In experiments on Ni12EuB6 (R-3m), the density is 7.84 g/cm³ (SrNi12B6 type, calculated from unit cell, X-ray diffraction). Within r²SCAN, Ni12EuB6 (#166) is found to have a shear modulus of 106 GPa, a Young's modulus of 268 GPa, a Poisson ratio of 0.27, a density of 8.03 g/cm³, a hydrostatic bulk modulus of 194 GPa and a universal anisotropy index of 0.09. Within r²SCAN, Ti2CrCoPt2Al2 (P-4m2) is found to have a nearest neighbours (Co–Al) of 2.62 Å, a nearest neighbours (Pt–Al) of 2.62 Å, a nearest neighbours (Ti–Cr) of 2.62 Å and a nearest neighbours (Ti–Pt) of 2.62 Å.